Simulation summary

[DFT (r2SCAN)] Mg₄As₂S [P3m1], P3m1 ordering, 25% unlike pairs: density of states within about 0.4 eV of the Fermi level = 0.273 states/eV per atom
[PBE+D3(BJ)] SnSClI [Cm], at the lattice parameters of SnSeClI: density of states within about 0.4 eV of the Fermi level = 0.215 states/eV per atom
[DFT (PBE)] W₃CrO₁₂ [Pmmm]: density of states within about 0.4 eV of the Fermi level = 0.332 states/eV per atom
[DFT (r2SCAN)] HfZr₃Se₈ [R3̄m], [0001]–[11̄00] shear strain: +1.8%: density of states within about 0.4 eV of the Fermi level = 0.307 states/eV per atom, energy relative to the unstrained cell = 0.742 meV/atom, shear stress = 0.584 GPa
[DFT (r2SCAN)] ZrTiGe₂ [Pmmn]: density of states within about 0.4 eV of the Fermi level = 0.425 states/eV per atom
[revPBE] Ta₅MoC₃N₃ [P3m1], under uniaxial strain of +2% in the [112̄0] direction: density of states within about 0.4 eV of the Fermi level = 0.362 states/eV per atom
[DFT (r2SCAN)] SnIn [C2/m] (remark: doubtful: the k-mesh, or the interpolation on it, may be too coarse): density of states within about 0.4 eV of the Fermi level = 0.454 states/eV per atom
[DFT (r2SCAN)] Ta₅V₂C₆Si [R3m]: density of states within about 0.4 eV of the Fermi level = 0.448 states/eV per atom
[optB88-vdW] β-Sn [I4₁/amd]: density of states within about 0.4 eV of the Fermi level = 0.546 states/eV per atom
[SCAN] MnFe₂Ru₂Ni₇ [Pmmm]: density of states within about 0.4 eV of the Fermi level = 0.790 states/eV per atom, spin polarisation near the Fermi level = -3.70 %, largest spin moment on one atom = 3.424 μB
[DFT (PBEsol)] ZrMoSi₄ [P2], under uniaxial strain of +1.6% in the [001] direction: density of states within about 0.4 eV of the Fermi level = 0.317 states/eV per atom
[PBE+D2] CoCuAl [Pm], P = 7.5 GPa: density of states within about 0.4 eV of the Fermi level = 0.800 states/eV per atom, spin polarisation near the Fermi level = -39.57 %, largest spin moment on one atom = 0.973 μB